First-principles data

Task: estimate the r2SCAN+rVV10 result for two O atoms substituting for neighbouring Se atoms in the same atomic plane of free-standing monolayer 2H-MoSe2 (remark: not checked against measurements).
Answer: pairing energy (neutral defects, positive if bound) -0.07 eV

Task: estimate the rev-vdW-DF2 result for Zn substituting for Sn next to a S vacancy in free-standing monolayer 1T-SnS2 (remark: not checked against measurements).
Answer: pairing energy (neutral defects, positive if bound) 1.68 eV

Q: What does r2SCAN+rVV10 give for Ni on W's site beside an adatom of H in free-standing monolayer 2H-WS2 (remark: not checked against measurements)?
A: The pairing energy (neutral defects, positive if bound) is 2.30 eV.

Task: estimate the HSE06 result for a vacancy of In beside an adatom of H in free-standing monolayer InSe (remark: not checked against measurements).
Answer: pairing energy (neutral defects, positive if bound) 2.69 eV